Calculated properties

| crystal | space group | case | theory | remark | result |
|---|---|---|---|---|---|
| Cs2K2ZnBi2 | R-3m, #166 | - | DFT (PBEsol) | - | c13 3.67 GPa; c33 28.31 GPa; c44 3.41 GPa; Poisson's ratio (Hill) 0.278; vL (polycrystal) 2.091 km s⁻¹; polycrystalline transverse sound velocity 1.160 km s⁻¹ |
| ZrTi2GeO8 | I-4, #82 | - | DFT (r2SCAN) | doubtful: two programs disagree under PBEsol | formation energy from the elements -2.98 eV atom⁻¹ |
| H3SBr | R3m | +3% uniaxial strain along [1-100], other dimensions held | HSE06+D3 | without LO-TO splitting | top zone-centre optical mode 2255 cm⁻¹ |
| Sn3Se2Te | C2/c, #15 | - | PET-MAD-S 1.6 (machine-learned potential) | without LO-TO splitting | top zone-centre optical mode 129 cm⁻¹ |
| MgCdInBi | Pmmm, #47 | - | DFT (PBEsol) | - | cell volume per atom 24.8 Å3/atom |
| TaIrRhNi | Pmmm, #47 | lattice parameters set to HfIrRhNi values | hybrid DFT (HSE06) | - | magnetic moment per atom 0.21 μB/atom |
| AlSe | R-3m, #166 | lattice parameters set to AlTe values | r2SCANh | - | calculated band gap 1.43 eV |
| PdCu3 | Pmm2, #25 | - | AM05 | - | DOS near EF (about ±0.2 eV) 0.324 states/eV per atom; mean Fermi velocity ⟨vF⟩ 7.067 10⁵ m/s |